Computed values

According to HSE06, Mg₂Cd₂HgSeTe₄ (Cm) has a min. Mg–1NN distance of 2.576 Å and a maximum first-shell bond length around magnesium of 2.810 Å. At the r2SCAN level, MgCd₂SeTe₂ (Cm) shows a min. Mg–1NN distance of 2.562 Å and a maximum first-shell bond length around magnesium of 2.799 Å. At the r2SCAN level, CsRbMg3SiAs4 (P2) shows a min. Mg–1NN distance of 2.611 Å and a maximum first-shell bond length around magnesium of 3.061 Å. According to HSE06, MgB2SeS3 (Cm) has a min. Mg–1NN distance of 2.551 Å and a maximum first-shell bond length around magnesium of 2.693 Å. According to r2SCAN, MgSnP₂O₈ (C2/m) has a min. Mg–1NN distance of 1.962 Å and a maximum first-shell bond length around magnesium of 2.211 Å.